First-principles data

According to r2SCAN+rVV10, an F atom (bonded to Si of the surface; accepting an H bond from F) of reacted F2 (split into F (on Si) and HF (with H from the slab, with no bond to the surface)) on hydrogen-terminated 4H-SiC(0001) with a single Si–H bond on every outermost Si atom (surface coverage 1.02 nm⁻²) (remark: other products may be lower) has a r(F_ads–Si_surf) of 1.62 Å, an accepted H-bond length (H···acceptor, F donor) of 1.79 Å and a height h above the top non-H atom of the adsorbate-free slab of 1.6 Å.